{"compound": "manganese cobalt sulfide (MnCoS₂)", "space_group": "P4̄m2", "system": "2D sheet, 3 layers", "method": "rev-vdW-DF2", "electronic density of states near the Fermi level (within about 0.2 eV) [states/eV per atom]": 0.694}